We ran r2SCAN on LiYCoN2 (space group #14) and found that its atomic volume is 11.3 Å^3/atom.
When LaMgGeH (space group #187) is calculated with PBE, the atomic volume is 19.0 Å^3/atom.